Computed values

Q: What does r2SCAN+U give for BaMnRuO6 [P312]?
A: The absolute value of the nuclear quadrupole coupling constant of manganese is 25.4 MHz, the highest ν$_{NQR}$(Mn) is 7.47 MHz, the Ru-site V$_{zz}$ is -9.79 ×10²¹ V/m², the Ru-site field-gradient asymmetry parameter is 0.23, the absolute value of the nuclear quadrupole coupling constant of ruthenium is 109 MHz and the highest ν$_{NQR}$(Ru) is 32.3 MHz.

Q: What does r2SCAN+rVV10 give for BiMo$_{2}$O$_{7}$(O$_{3}$) [No. 11]?
A: The absolute value of the nuclear quadrupole coupling constant of molybdenum is 5.38 MHz and the highest ν$_{NQR}$(Mo) is 1.43 MHz.

Q: What does r²SCAN give for Ca2MnRh4As3 [P-4m2]?
A: The absolute value of the nuclear quadrupole coupling constant of manganese is 10.5 MHz and the highest ν$_{NQR}$(Mn) is 3.15 MHz.

Task: estimate the r²SCAN result for La$_{2}$NiPt$_{3}$Si$_{4}$ [No. 115].
Answer: absolute value of the nuclear quadrupole coupling constant of nickel 0.312 MHz and highest ν$_{NQR}$(Ni) 0.156 MHz

Q: What does r²SCAN give for NbNi$_{2}$B$_{4}$ [No. 71]?
A: The absolute value of the nuclear quadrupole coupling constant of nickel is 13.4 MHz and the highest ν$_{NQR}$(Ni) is 7.47 MHz.

Task: estimate the r2SCAN+U+rVV10 result for K2LiMnCl5 [Cmc21].
Answer: absolute value of the nuclear quadrupole coupling constant of manganese 12.5 MHz and highest ν$_{NQR}$(Mn) 3.45 MHz

Q: What does r²SCAN give for BaCu$_{2}$SiS$_{4}$ [No. 23]?
A: The absolute value of the nuclear quadrupole coupling constant of copper is 51.6 MHz, the highest ν$_{NQR}$(Cu) is 25.8 MHz, the Si-site V$_{zz}$ is 0.056 ×10²¹ V/m², the Si-site field-gradient asymmetry parameter is 0.96, the S-site V$_{zz}$ is 9.52 ×10²¹ V/m² and the S-site field-gradient asymmetry parameter is 0.65.

Task: estimate the r2SCAN+rVV10 result for RbKCl$_{6}$ [No. 10].
Answer: absolute value of the nuclear quadrupole coupling constant of potassium 1.33 MHz and highest ν$_{NQR}$(K) 0.663 MHz

Q: What does r²SCAN give for LaVFe$_{11}$ [No. 44]?
A: The absolute value of the nuclear quadrupole coupling constant of vanadium is 3.05 MHz and the highest ν$_{NQR}$(V) is 0.625 MHz.

Q: What does r²SCAN give for ZrAu$_{2}$Zn$_{3}$ [No. 191]?
A: The absolute value of the nuclear quadrupole coupling constant of zinc is 8.74 MHz and the highest ν$_{NQR}$(Zn) is 2.42 MHz.

Task: estimate the r²SCAN result for LaRhCuGa$_{2}$ [No. 119].
Answer: absolute value of the nuclear quadrupole coupling constant of copper 6.16 MHz, highest ν$_{NQR}$(Cu) 3.08 MHz, Ga-site V$_{zz}$ -3.48 ×10²¹ V/m², Ga-site field-gradient asymmetry parameter 0.72, absolute value of the nuclear quadrupole coupling constant of gallium 14.4 MHz and highest ν$_{NQR}$(Ga) 7.80 MHz

Task: estimate the r²SCAN result for K2BaZn2O4 [C2/m].
Answer: absolute value of the nuclear quadrupole coupling constant of barium 124 MHz, highest ν$_{NQR}$(Ba) 67.5 MHz, Zn-site V$_{zz}$ -12.7 ×10²¹ V/m², Zn-site field-gradient asymmetry parameter 0.23, absolute value of the nuclear quadrupole coupling constant of zinc 37.4 MHz and highest ν$_{NQR}$(Zn) 11.1 MHz

Task: estimate the r2SCAN+rVV10 result for Ba$_{3}$LaLuS$_{6}$ [No. 167].
Answer: absolute value of the nuclear quadrupole coupling constant of lanthanum 88.7 MHz, highest ν$_{NQR}$(La) 19.0 MHz, Lu-site V$_{zz}$ -4.84 ×10²¹ V/m², Lu-site field-gradient asymmetry parameter 0.00, absolute value of the nuclear quadrupole coupling constant of lutetium 409 MHz and highest ν$_{NQR}$(Lu) 87.6 MHz

Task: estimate the r²SCAN result for CaAlAs [No. 62].
Answer: absolute value of the nuclear quadrupole coupling constant of aluminum 9.94 MHz, highest ν$_{NQR}$(Al) 2.84 MHz, As-site V$_{zz}$ 11.4 ×10²¹ V/m², As-site field-gradient asymmetry parameter 0.19, absolute value of the nuclear quadrupole coupling constant of arsenic 85.5 MHz and highest ν$_{NQR}$(As) 43.0 MHz

Q: What does r²SCAN give for Sr$_{4}$MgZn$_{2}$ [No. 166]?
A: The absolute value of the nuclear quadrupole coupling constant of zinc is 2.33 MHz and the highest ν$_{NQR}$(Zn) is 0.699 MHz.

Task: estimate the r2SCAN+rVV10 result for RbNpCl$_{2}$F$_{6}$ [No. 71].
Answer: absolute value of the nuclear quadrupole coupling constant of chlorine 112 MHz and highest ν$_{NQR}$(Cl) 56.2 MHz

Q: What does r2SCAN+rVV10 give for K$_{2}$Np$_{2}$VS$_{6}$ [No. 12]?
A: The absolute value of the nuclear quadrupole coupling constant of vanadium is 2.56 MHz and the highest ν$_{NQR}$(V) is 0.544 MHz.

Task: estimate the r²SCAN result for Li$_{3}$Sc$_{3}$HfS$_{8}$ [No. 166].
Answer: absolute value of the nuclear quadrupole coupling constant of scandium 0.625 MHz, highest ν$_{NQR}$(Sc) 0.131 MHz, Hf-site V$_{zz}$ 0.32 ×10²¹ V/m², Hf-site field-gradient asymmetry parameter 0.00, absolute value of the nuclear quadrupole coupling constant of hafnium 25.9 MHz and highest ν$_{NQR}$(Hf) 5.55 MHz

Q: What does r²SCAN give for Sc$_{8}$Ru$_{2}$Ga [No. 44]?
A: The absolute value of the nuclear quadrupole coupling constant of gallium is 10.1 MHz and the highest ν$_{NQR}$(Ga) is 5.53 MHz.

Task: estimate the r²SCAN result for Ca₂AuZnSn₂ [P-6m2, hexagonal].
Answer: absolute value of the nuclear quadrupole coupling constant of zinc 21.3 MHz and highest ν$_{NQR}$(Zn) 6.39 MHz

Task: estimate the r²SCAN result for RbInH$_{4}$ [No. 88].
Answer: absolute value of the nuclear quadrupole coupling constant of indium 45.9 MHz, highest ν$_{NQR}$(In) 7.64 MHz, H-site V$_{zz}$ 0.82 ×10²¹ V/m², H-site field-gradient asymmetry parameter 0.08, absolute value of the nuclear quadrupole coupling constant of hydrogen 0.057 MHz and highest ν$_{NQR}$(H) 0.044 MHz

Task: estimate the r²SCAN result for LiBiF$_{4}$ [No. 88].
Answer: absolute value of the nuclear quadrupole coupling constant of bismuth 32.0 MHz, highest ν$_{NQR}$(Bi) 5.34 MHz, F-site V$_{zz}$ -5.08 ×10²¹ V/m² and F-site field-gradient asymmetry parameter 0.61

Task: estimate the r²SCAN result for SrGaTeO6 [P-31c].
Answer: absolute value of the nuclear quadrupole coupling constant of oxygen 4.83 MHz and highest ν$_{NQR}$(O) 1.30 MHz

Q: What does r²SCAN give for AlCr3VSe8 [R3m]?
A: The absolute value of the nuclear quadrupole coupling constant of chromium is 3.44 MHz, the highest ν$_{NQR}$(Cr) is 1.96 MHz, the V-site V$_{zz}$ is 2.55 ×10²¹ V/m², the V-site field-gradient asymmetry parameter is 0.00, the absolute value of the nuclear quadrupole coupling constant of vanadium is 3.21 MHz and the highest ν$_{NQR}$(V) is 0.687 MHz.

Q: What does r²SCAN give for CaLaAl$_{3}$O$_{7}$ [No. 4]?
A: The absolute value of the nuclear quadrupole coupling constant of lanthanum is 86.3 MHz and the highest ν$_{NQR}$(La) is 18.3 MHz.

Q: What does r²SCAN give for RbNaSO4 [P21/m]?
A: The absolute value of the nuclear quadrupole coupling constant of sodium is 2.86 MHz, the highest ν$_{NQR}$(Na) is 1.44 MHz, the S-site V$_{zz}$ is 1.08 ×10²¹ V/m², the S-site field-gradient asymmetry parameter is 0.18, the absolute value of the nuclear quadrupole coupling constant of sulfur is 1.82 MHz and the highest ν$_{NQR}$(S) is 0.914 MHz.

Q: What does r²SCAN give for Ca$_{2}$CuRhN$_{2}$ [No. 47]?
A: The absolute value of the nuclear quadrupole coupling constant of copper is 51.3 MHz, the highest ν$_{NQR}$(Cu) is 26.5 MHz, the Rh-site V$_{zz}$ is -17.4 ×10²¹ V/m² and the Rh-site field-gradient asymmetry parameter is 0.01.

Q: What does r²SCAN give for AuGaS$_{2}$ [No. 166]?
A: The absolute value of the nuclear quadrupole coupling constant of sulfur is 7.69 MHz and the highest ν$_{NQR}$(S) is 3.85 MHz.

Task: estimate the r2SCAN+U result for Na$_{2}$Co$_{2}$MnO$_{6}$ [No. 12].
Answer: absolute value of the nuclear quadrupole coupling constant of cobalt 13.3 MHz, highest ν$_{NQR}$(Co) 2.65 MHz, Mn-site V$_{zz}$ 2.13 ×10²¹ V/m², Mn-site field-gradient asymmetry parameter 0.68, absolute value of the nuclear quadrupole coupling constant of manganese 17.0 MHz and highest ν$_{NQR}$(Mn) 4.74 MHz

Q: What does r²SCAN give for CaBiF5 [P21/c]?
A: The absolute value of the nuclear quadrupole coupling constant of bismuth is 260 MHz and the highest ν$_{NQR}$(Bi) is 42.2 MHz.

Task: estimate the r²SCAN result for BaCa$_{4}$Cu$_{2}$N$_{4}$ [No. 130].
Answer: absolute value of the nuclear quadrupole coupling constant of calcium 4.68 MHz, highest ν$_{NQR}$(Ca) 0.990 MHz, Cu-site V$_{zz}$ -13.6 ×10²¹ V/m², Cu-site field-gradient asymmetry parameter 0.17, absolute value of the nuclear quadrupole coupling constant of copper 72.5 MHz and highest ν$_{NQR}$(Cu) 36.4 MHz

Task: estimate the r²SCAN result for Ca$_{2}$Ir$_{2}$B [No. 71].
Answer: absolute value of the nuclear quadrupole coupling constant of boron 2.05 MHz and highest ν$_{NQR}$(B) 1.03 MHz